Computed values

## copper (Cu) [Fm-3m], periodically ordered alloy containing 1 W_Cu per 16 Cu lattice sites, charge-neutral Cu15W supercell (Im-3m) under uniaxial tensile stress along [110]
DFT (r2SCAN) results
remark: not checked against measurements; earlier instabilities weren't tested
theoretical tensile strength, taken at the first true-stress peak: 4.70 GPa
ε_eng at peak tensile stress: 6.9 %
change in ideal tensile strength relative to the pure host: -13.5 %

## amorphous gallium zinc oxide with an atomic Ga:Zn ratio of 5:1, O atom (bonded to 2 Ga and 1 Zn; 2.58 Å from the defect) at an O vacancy with one H 2.8 Å away (charge -1; as H on metal; the missing O was bonded to 3 Ga; the metals nearest to the vacant site are Ga at 1.5 Å, Ga at 1.6 Å, Ga at 2.3 Å, Ga at 2.9 Å and Ga at 3.1 Å)
DFT (r2SCAN) results
remark: not checked against measurements; a learned potential made the glass; metals trap two of the electrons; without the cell's charged background, about 0.2 eV higher per unit of positive charge; with the core hole its sign may differ
O 1s XPS binding energy shift (initial-state approximation) referenced to the mean of all O sites in the defect-free film: -0.30 eV
O 1s binding energy shift without final-state effects, relative to the same atom in the absence of the defect: -0.06 eV

## α-cristobalite SiO2(101) slab bearing 4.9 single silanols (≡Si-OH) per square nanometer of surface, gain peak (mostly the umbrella of CH3 bonded to Si) in the infrared difference spectrum (after less before, reacting groups only, field normal to the surface, 20 cm-1 line width) of the step O-H* + SiMe3(NC4H8) → O-SiMe2(NC4H8)* + CH4, cell area 1.6 nm²
r2SCAN+rVV10 results
remark: such values missed their lab check in r2SCAN+rVV10; the product may have lower forms
harmonic normal-mode frequency: 1270 cm⁻¹

## ordered Ga0.25Al0.75P [P-43m], substitutional tellurium impurity at the phosphorus site (Te_P), ordered phase of the alloy, optimal growth conditions for incorporation, chemical potentials of -0.24 eV (Te) and -0.4 eV (P) relative to their elemental references
r2SCAN with HSE06 band edges + a hydrogenic model with r2SCAN's band mass results
remark: not checked against measurements
E_form at the VBM (q = 0): 1.54 eV

## first transition state in the aqueous cleavage of the Si-O bond of SiF3-OAl(OH)2(H2O) (a cluster model of a silicate of Al) by F⁻, 3 further explicit waters, etchant at 1 mol/L, associative path; at this point: Si-F forms
ωB97M-V/SMD//B3LYP-D4 results
Si–O(leaving group) Wiberg bond index: 0.86
IAO atomic charge at the Si centre: 2.07 e
net atomic charge of the leaving O from IAO population analysis: -1.07 e
WBI of the forming Si–F bond: 0.18

## amorphous Zr2Al2O7, reaction Al-O + HCl → Al-Cl + H-O of one molecule with one Al-O bond, at one 1.85 Å bond picked for a low transition state, with the attacked Al bonded to 5 O, and the leaving O to 1 Al and 3 Zr at angles of 91°, 101° and 110° to the bond, before the molecule comes
r2SCAN+rVV10 results
remark: a learned potential made the glass
net atomic charge on the attacked Al (Bader): 2.50 e
net atomic charge of the leaving O from Bader analysis: -1.44 e

## Al2O3 (amorphous, clean surface), etch step PF3(g) → F (on 1 Al) + PF2 (on 1 O) (PF3 breaking its P-F bond), 1.11 nm² surface cell
transition-state theory on RPBE//r2SCAN+rVV10 results
remark: not checked against measurements; one patch of a glass that a learned potential made
log10(r/s⁻¹) for barrier crossing per vacant site from the gas at 1 Torr and 600 °C: 1.5
common logarithm of the rate coefficient in s⁻¹ for crossing the barrier from the adsorbed state at 25 °C: 10.9
common logarithm of the rate coefficient in s⁻¹ for crossing the barrier from the adsorbed state at 250 °C: 11.6

## a shorted capacitor of polar (Pca21) HfO2 (001) between NiO2-ended LaNiO3(001) electrodes, 8 cation planes thick, cubic perovskite LaNiO3 strained to fit the film, abrupt single-domain model, polarization counted from cubic fluorite
PBEsol in Quantum ESPRESSO on r2SCAN+rVV10 geometries results
remark: the same calculation in HSE06 missed its lab check; the electrode is strained by up to 6.6%; an electrode reconstructed; sensitive to spin; a band edge is near the Fermi level in r2SCAN+rVV10, so carriers may spill into the film
conduction-band offset from the electrode Fermi level (P away from the interface): 4.24 eV
E_C − E_F at the interface that the polarisation points towards: 4.23 eV
hole Schottky barrier height with polarization pointing away from the interface: 0.15 eV
hole SBH at the interface on the head side of the polarization vector: 0.17 eV